Calculated properties

Compound; Symmetry; Case; Theory; Remark; Highest Γ-point phonon frequency [cm-1]
In2GeO; I-42d; -; DFT-HSE06; without LO-TO splitting; 328
HfTi2V6Mn3; Immm; -3.6% biaxial strain in the (001) plane; DFT-r2SCAN; without LO-TO splitting; 326
Y2O2Te (yttrium oxytelluride); I4/mmm; (110) in-plane biaxial strain of -1.6%; DFT-r2SCAN; without LO-TO splitting; 541
BI3; P63/m; at 2 GPa; r²SCAN+D3(BJ); without LO-TO splitting; 696
InGa3PSb3; P3m1; in the InGa3PAs3 lattice; DFT-r2SCAN; without LO-TO splitting; 384
IrCuAl3; I4mm; -; MACE-MPA-0 (machine-learned potential); without LO-TO splitting; 321
Rb2YScSe4; P2/m; -1.2% uniaxial strain parallel to [001]; DFT-r2SCAN; without LO-TO splitting; 245
CdHfO3; R-3; +2.4% biaxial strain in the (10-10) plane; PET-OMAD-S (machine-learned potential); without LO-TO splitting; 625
HgPt3Al8; Pm-3m; -; DFT-PBEsol; without LO-TO splitting; 332
CaY2SnO6; R3; -; DFT-r2SCAN; without LO-TO splitting; 602
1T-silicon ditelluride; P-3m1; +2% [11-20] uniaxial strain, lateral dimensions fixed; HSE06+D3(BJ); without LO-TO splitting; 364
Co2In3; P-3m1; -; DFT-HSE06; "doubtful; without LO-TO splitting"; 187
CdSnO3 (cadmium metastannate); Cmcm; in the SrSnO3 lattice; DFT-PBEsol; without LO-TO splitting; 580
Cs2LiLuCl6; Fm-3m; -; DFT-PBEsol; without LO-TO splitting; 285
BeAgAuGeS4; I-4; -; DFT-HSE06; without LO-TO splitting; 555
TiGeO4; Cmmm; -; DFT-PBEsol; without LO-TO splitting; 800
Pb2BiNbO6; R3; -; rVV10; without LO-TO splitting; 656
ZrRu2Ge; Fm-3m; -; DFT-PBEsol; without LO-TO splitting; 225
TaCu3; Fm-3m; -; PET-MAD-S 1.6 (machine-learned potential); without LO-TO splitting; 225
TaMo3Se7Te; P3m1; 4.5 GPa; rVV10; without LO-TO splitting; 328
VZrPtS6; P3m1; -; rVV10; without LO-TO splitting; 349
VNb3C2N2; P4/mmm; -; PET-OMat-S (machine-learned potential); without LO-TO splitting; 585
MnFe2Si3; Cmmm; in the MnFe2Ge3 lattice; DFT-r2SCAN; without LO-TO splitting; 347
Pb4SnS4Se; R-3m; (0001) in-plane biaxial strain of -2%; DFT-r2SCAN; without LO-TO splitting; 238